DFT results

- InAlSe3, neutral Se vacancy (next to 3 Al) in a sheet, 45-atom cell: hybrid DFT (HSE06) calculated largest Eg near the Fermi energy 1.120 eV, calculated occupied-unoccupied gap 1.120 eV
- orthorhombic Ti2LaSrO6 (Pmn2_1): SCAN+rVV10 N(E) within ~0.4 eV of EF 0.292 states/eV per atom